HSE06 gives the (11-20) surface of trigonal Ta2NbCN2 [P3m1] (7.4 Å thick film) a work function of 4.43 eV.